Computed values

* trisilylamine adsorbed on bare W(110), molecular adsorbate, areal density 0.88 nm⁻²: vdW-DF2 (remark: partly dissociated, with a bond stretched by over 18%; at best metastable, as a reacted form is lower in r2SCAN+rVV10) shortest Si-W bond length between adsorbate and surface 2.59 Å